DFT results

MeSO3H adsorbed on Ru(0001), with a full layer of H in fcc hollows, coverage 0.99 × 10¹⁴ cm⁻², molecular state by r²SCAN+rVV10 => net charge of the adsorbed species by Bader partitioning -0.05 e, work function shift upon adsorption 0.61 eV
amorphous InGaZnO4 of low density (5.53 g/cm³), In atom (bonded to 6 O at 2.12 to 2.24 Å), defect-free, quenched sample 3 by r²SCAN with semicore states (remark: such values missed their lab check, which had only other elements; a learned potential made the glass) => C_Q (e²qQ/h) of ¹¹⁵In -121 MHz
SiCl₂CH₂CHCH₂* → CH₂CHCH₂* + SiCl₂* on Ni-terminated δ-Ni₂Si(100) (b < a < c) by optB88-vdW//rev-vdW-DF2 (remark: not checked against measurements) => energy of reaction with all species adsorbed separately 0.40 eV
pristine rhodium (111) substrate, C atom (in C2H6Si; bonded to 3 H and Si; one of 2 alike) of reacted SiMe3Cl (split into C2H6Si (on Rh), CH3 (on Rh) and Cl (on Rh)), coverage = 1.01/nm2 by PBEsol ΔSCF on r²SCAN+rVV10 geometries (remark: not checked against measurements; other products may be lower) => C 1s core-electron binding energy shift (ΔCEBE) from C attached to 3 H and one Si in an isolated Si(CH3)3Cl molecule after adding the work function of the surface without adsorbate -1.39 eV
CuAuSn (I4/mmm) by DFT (r2SCAN) (remark: not checked against measurements) => electron-phonon coupling parameter 0.467, transport electron-phonon coupling constant λ_tr along a 0.505, transport EPC constant λ_tr (c axis) 0.446, ω_log 7.46 meV
tetragonal (P42/nmc) phase of Hf₀.₅Zr₀.₅O₂ doped with Ba on 3.12% of cation sites, with 1.56% of the O sites vacant for charge compensation, epitaxially strained to the (111) plane of the polar phase at +1% biaxial strain, in its own lowest-energy orientation, single Zr₁₆Hf₁₅BaO₆₃ SQS by r²SCAN+rVV10 (remark: the tetragonal cell is distorted, and is tetragonal only on average) => mass density 8.053 g/cm³, effective polar-mode frequency 242 cm-1
aqueous conversion of [Sn(C2H4NO2)(H2O)2]⁺ (seesaw, singlet, ligand bound by 1 amine N and 1 carboxyl O) to [Sn(C2H5NO2)(OH)(H2O)2]⁺ (seesaw, singlet, ligand bound by 1 carboxyl O, protonated at amine N), balanced by liquid water; ligand, in any protonation state: glycinate by ωB97M-V/SMD//B3LYP-D4 with 12 explicit outer waters and a learned potential's vibrations (remark: not checked against measurements; unsure by about 10 kJ/mol) => Gibbs energy change under standard-state conditions at 25 °C 18.0 kJ mol⁻¹
Ti-decorated bcc Mo Σ11(332)[11̄0] symmetric tilt GB, substitutional at Mo site, 4.3 solute atoms/nm² by r²SCAN + Landauer transport (remark: this method missed its lab check on pure metals' clean boundaries; the solute hardly binds there; the solute's site lies off the boundary plane; may not be converged) => solute-induced increase in specific grain boundary resistance -0.026 fΩ m², RA product 0.888 fΩ m², mean electron reflectance 51.7 %, Landauer–Büttiker conductance per unit area 0.5819 ×10¹⁵ S/m²
GaN (gallium nitride), Se_N, using elemental reference phases for the atomic chemical potentials by hybrid DFT (HSE06) (remark: not checked against measurements) => midgap formation energy 1.64 eV, lowest-formation-energy charge state at midgap 1 e, E_f(q = +1, E_F = E_VBM) 0.04 eV
reaction [Hf(OH)₄(H₂O)₂] + H₂O₂ ⇌ [Hf(HO₂)(OH)₃(H₂O)₂] + H₂O in aqueous solution, ligand, in any protonation state: peroxide by ωB97M-V/C-PCM//B3LYP-D4 with no outer waters (remark: not checked against measurements, and ωB97M-V/SMD's mean absolute error on binding constants is 8.1 log units) => base-10 logarithm of the equilibrium constant at 25 °C 0.1
perovskite SrTiO3 with 1 Zn for Sr in 4 formula units, stress-free, space group Pm, pseudocubic axes a ≤ b ≤ c by PBEsol on r²SCAN+rVV10 geometries (remark: this method missed its lab check) => ε_∞,aa 6.18, electronic dielectric constant ε_∞ along b 5.94, high-frequency dielectric constant along c 5.35
H2Se adsorbed on β-Si3N4(0001) with 6.0 NH2 and 6.0 NH per nm², coverage 0.67 per nm², intact by rev-vdW-DF2//r²SCAN+rVV10 (remark: not checked against measurements; at best metastable, as a reacted form is lower in r2SCAN+rVV10) => E_ads (negative for stable adsorption) -0.28 eV
tetragonal zirconia, Kᵢ by G0W0@r²SCAN + r²SCAN relaxation energies (remark: a lower state may be missing; the carriers may be the host's own; the host's gap may be too narrow; the carriers probably lie mostly on the host's atoms; not converged with the cell's size; not checked against measurements) => E(0/+1) - E_VBM 5.17 eV
Si(100)-(2×1):H with one H bonded to each Si of every dimer, band of the antisymmetric deformation of CH3 bonded to C (2 modes per cell) at the reacting site after the step Si-H* + Si(nPr)Cl3 → Si-Si(nPr)Cl2* + HCl, 1.2 nm² supercell by r²SCAN+rVV10 (remark: the product may have lower forms) => lower end of the band's harmonic frequency range 1483 cm-1, highest harmonic normal-mode frequency within the band 1488 cm-1
the gas-phase dissociative ionization e⁻ + ZnCl(NMe2) → ZnCl⁺ + NMe2 + 2 e⁻ by CCSD(T)//ωB97X-D3(BJ) (remark: not checked against measurements) => thermochemical threshold E_th(0 K) 11.95 eV
amorphous In-Ga-Zn oxide (In:Ga:Zn = 3:1:2), In atom (bonded to 6 O at 2.08 to 2.60 Å), defect-free, quenched sample 4 by r²SCAN with semicore states (remark: such values missed their lab check, which had only other elements; a learned potential made the glass) => C_Q (e²qQ/h) of ¹¹⁵In 232 MHz
isolated neutral Te–Pt diatomic system, lowest-energy electronic solution found, vs. two non-interacting atoms by scalar-relativistic Hartree-Fock (remark: not checked against measurements; lacks spin-orbit coupling, which matters here) => energy relative to the separated atoms at R = 2 Å 1.569 eV, energy relative to the separated atoms at R = 2.2 Å -0.470 eV
SiGe (F-43m) with Ga on 3.7% of the Si sites (8.7×10²⁰ cm⁻³), ordered alloy, periodic array of neutral dopants, at the undoped r2SCAN lattice, no spin-orbit coupling by HSE06 on r²SCAN geometries (remark: not checked against measurements) => number of valence-band holes per acceptor 1, theoretical E_C − E_V of the undoped host 1.100 eV
RhAl (rhodium aluminide) (Pm3̄m), free-standing 1.8 nm thick (111) film, 21-atomic-layer slab, Al termination on both surfaces, 300 K, current ∥ [12̄1] by RPBE on rescaled r²SCAN geometries (remark: not checked against measurements) => G_ball/W (ΔE_F = -0.2 eV) 9.71 G₀/nm, G_ball/W (ΔE_F = -0.1 eV) 10.5 G₀/nm, G_ball/W (ΔE_F = +0.1 eV) 10.2 G₀/nm, G_ball/W (ΔE_F = +0.2 eV) 9.08 G₀/nm
zircon (ZrSiO₄), Al_Si by hybrid DFT (HSE06) (remark: a further charge may be stable; not checked against measurements) => highest thermodynamically stable charge state 0.00 e, lowest stable charge state -1 e
interstitial oxygen at the Σ3 (112)[11̄0] symmetric tilt GB in RuAl (CsCl structure type), solute concentration at the boundary of 1 atom/0.87 nm² by DFT (r2SCAN) (remark: not checked against measurements; the host has moments that may be an artifact) => ground-state-site segregation energy from an interstitial site in bulk RuAl (negative if energetically favourable) -0.61 eV
loss of CO from Ir(CO)(NH₃) to give Ir(NH₃) in the gas phase by ωB97M-V//ωB97X-D3(BJ) (remark: not checked against measurements) => ΔE_diss(0 K) 3.25 eV
threefold-coordinated C atom with one dangling bond and three Si neighbours, near the interface between Al₂O₃ and 4H-SiC(0001), 1.1 Å into the 4H-SiC from its (0001̄) carbon-face interface with Al₂O₃ (interface 2) by HISS (remark: one site in one model; the same calculation in HSE06 failed its lab check) => U_eff (q = 0) 1.77 eV
OH-covered m-HfO₂(1̄11) with 2.3 nm⁻² on-top and 2.3 nm⁻² bridge-bonded OH, after one-for-one Br-for-OH exchange of 1.5 OH nm⁻², surface unit cell of 1.31 nm² by HSE06//r²SCAN+rVV10 => E_v of the slab's upper half relative to E_vac -7.35 eV, LUMO energy of the top half of the slab with respect to the vacuum level -1.86 eV